Simulation summary

formula  space group  case  method  density of states within about 0.2 eV of the Fermi level [states/eV per atom]
BaPtAu4  Cmmm  at 2 GPa  HSE06  0.256